{"formula": "pristine tungsten (110) substrate", "case": "surface W atom (bonded to 10 W, and to C and W of the adsorbate; level with the adsorbate-free surface's top heavy atom; one of 2 alike) beside the adsorbed product of the step W(CO)6 → W(CO)5* + CO*, adsorbed at a surface density of 0.88 × 10¹⁴ per cm²", "xc": "r²SCAN ΔSCF on r²SCAN+rVV10 geometries", "remark": "its lab check passed, but had no case like this; the product may have lower forms", "E_B(W 4f7/2) (E_F = 0, calibrated to one experimental line) [eV]": 31.18, "W 4f7/2 chemical shift referenced to the substrate's own W 4f7/2 line [eV]": -0.21, "W 4f7/2 initial-state shift vs. the substrate line [eV]": -0.14, "W 4f7/2 final-state shift vs. the substrate line [eV]": -0.07}